According to ωB97M-V//r2SCAN+rVV10, the reaction [C4H9S]* + MoO2Cl2 → Cl* + [C4H9S]MoO2Cl at a full inhibitor layer of butanethiol (bound by BuSH + OH* → C4H9S* + H2O; 3.8 per nm²) on OH-covered m-HfO2(-111) (terminal hydroxyls: 2.3 nm⁻², bridging hydroxyls: 2.3 nm⁻²) (1.31 nm² supercell) (remark: not checked against measurements) has a ΔE_rxn (separated reactants → separated products) of 0.46 eV.
At the r2SCAN+rVV10 level, the reaction C7H5O2* + H* → C6H6 + CO2* at a full inhibitor layer of benzoic acid (bound by PhCOOH + OH* → C7H5O2* + H2O; 0.7 per nm²) on methyl-functionalized amorphous SiO2 (model of SiOCH) with 2.8 Si-CH3/nm² and 1.4 OH/nm² (1.45 nm² supercell) (remark: this method missed its lab check on layers' densities and losses; one patch of a glass that a learned potential made; the slab may have a lower form) shows a ΔEr (gaseous product desorbed) of 2.47 eV.
According to rev-vdW-DF2//r2SCAN+rVV10, the reaction HfCp(NMe2)3 → Hf(C5H5)(NMe2)2* + NMe2* (HfCp(NMe2)3 = (cyclopentadienyl)tris(dimethylamido)hafnium) on Ru(0001) at full monolayer H* coverage on fcc sites (1.01 nm² supercell) (remark: not checked against measurements) has a final-state energy with products adsorbed, relative to reactants at infinite separation of 0.06 eV.